- orthorhombic Ca₅ScAu₆ [#65]: r²SCAN interband contribution to ε2 at 0.5 eV 59, interband contribution to ε2 at 0.75 eV 31, interband contribution to ε2 at 1 eV 11, interband contribution to ε2 at 1.25 eV 6.8, interband contribution to ε2 at 1.5 eV 5.6, interband contribution to ε2 at 2 eV 4.4
- tetragonal LaPd₉Sn₂ [#123]: r²SCAN Bader partial charge averaged over La sites 1.46 e, Bader partial charge averaged over Pd sites -0.35 e, Bader partial charge averaged over Sn sites 0.86 e
- cubic ScMgZnGa [#216]: r²SCAN 3d-projected local density of states at the Fermi level per eV per scandium atom 0.56, 3d-projected local density of states at the Fermi level per eV per zinc atom 0.005, 4s-projected local density of states at the Fermi level per eV per gallium atom 0.031, 4p-projected local density of states at the Fermi level per eV per gallium atom 0.14
- triclinic AgPdF₆ [#2]: r²SCAN shifted to the HSE06 gap theoretical energy difference ΔE (absorption onset minus band gap) 0.19 eV, direct optical absorption onset E_onset at 10 μm⁻¹ 2.65 eV, α_direct at λ = 589 nm 0.56 per μm, maximum theoretical PV efficiency for a 0.5-micrometer-thick absorber (direct absorption only) 18.3 %
- Zr2Ni2InSb [Pm]: r²SCAN n(In 5p) per atom summed over filled states 2.6, In 5p-band center vs. VBM (occupied states) -1.88 eV, n(Sb 5s) per atom summed over filled states 1.5, Sb 5s-band center vs. VBM (occupied states) -10.36 eV, n(Sb 5p) per atom summed over filled states 3.7, Sb 5p-band center vs. VBM (occupied states) -3.70 eV
- orthorhombic Ba₂TeSe [#59]: r²SCAN+rVV10 C44 13.5 GPa, C55 37.6 GPa, C66 13.6 GPa
- monoclinic Na₂Cd₂PoO₆ [#12]: HSE theoretical lowest direct bandgap 2.28 eV, theoretical Eg (with SOC) 2.23 eV, theoretical minimum vertical band gap in the presence of SOC 2.31 eV
- hexagonal SnAt₂ [#186]: r²SCAN+rVV10 mean atomic volume 42.8 Å3/atom
- trigonal Ti₃NbAl₂ [#164]: r²SCAN 3d-projected local density of states at the Fermi level per eV per titanium atom 1.25, 4d-projected local density of states at the Fermi level per eV per niobium atom 1.23, 3p-projected local density of states at the Fermi level per eV per aluminum atom 0.25
- monoclinic Ba₆Bi₂P [#14]: r²SCAN+rVV10 Bader partial charge averaged over Ba sites 0.96 e, Bader partial charge averaged over Bi sites -1.94 e, Bader partial charge averaged over P sites -1.89 e
- orthorhombic niobium(IV) oxide [#61]: r²SCAN g(EF) 0.11 per eV per atom
- double perovskite Ba₂DySbO₆: r²SCAN mean Bader atomic volume of barium 22.8 Å³, mean Bader atomic volume of dysprosium 12.7 Å³, mean Bader atomic volume of antimony 8.7 Å³, mean Bader atomic volume of oxygen 13.8 Å³
- monoclinic RbCrUO₆(OH)·H₂O [#14]: r²SCAN principal component of the electric field gradient at the rubidium site -4.40 ×10²¹ V/m², ηQ(Rb) 0.48, size of the Rb NMR quadrupolar coupling CQ 14.2 MHz, Rb NQR frequency ν_NQR (highest line) 7.37 MHz, principal component of the electric field gradient at the chromium site -1.38 ×10²¹ V/m², ηQ(Cr) 0.89
- cubic Y₃MgN [#221]: r²SCAN interband contribution to ε2 at 0.5 eV 34, interband contribution to ε2 at 0.75 eV 24, interband contribution to ε2 at 1 eV 15, interband contribution to ε2 at 1.25 eV 14, interband contribution to ε2 at 1.5 eV 13, interband contribution to ε2 at 2 eV 14
- tetragonal BiNiSbO₆ [#102]: r²SCAN+U n(Bi 6s) per atom summed over filled states 1.0, Bi 6s-band center vs. VBM (occupied states) -9.29 eV, n(Bi 6p) per atom summed over filled states 1.1, Bi 6p-band center vs. VBM (occupied states) -4.46 eV, n(Ni 3d) per atom summed over filled states 8.2, Ni 3d-band center vs. VBM (occupied states) -2.09 eV
- K2Zn3Cl8 [C2/m]: r²SCAN+rVV10 distance between the nearest zinc and chlorine atoms 2.22 angstrom, distance between the nearest potassium and chlorine atoms 3.08 angstrom